Computed values

Crystal, System, Method, Remark, ¹⁷O C_Q [MHz]
amorphous ternary oxide containing indium and gallium in a mole ratio of 1 to 5, "O atom (bonded to 3 Ga at 1.85 to 1.92 Å), no defects, quench #7", r²SCAN with semicore states, such values missed their lab check; a learned potential made the glass, 6.78
amorphous ternary oxide containing indium and gallium in a mole ratio of 1 to 2, "O atom (bonded to 2 In and 1 Ga at 1.99 to 2.14 Å), no defects, quench #3", r²SCAN with semicore states, such values missed their lab check; a learned potential made the glass, 6.00